Calculated properties

[TASK] interstitial oxygen near the interface between amorphous HfO₂ and the underlying amorphous InGa₃Zn₂O₈, 4.1 Å into the amorphous HfO2 from interface 2, bonded to 2 Hf + 1 O at charge 0, bonded to 5 Hf at charge -2 (remark: one site in one model; a metastable level in HSE06; its depth differs with its charge; the same calculation in HSE06 missed its lab check): trap energy ET − EV for the 0/-1 transition, with respect to the a-InGa₃Zn₂O₈ valence band = 1.18 eV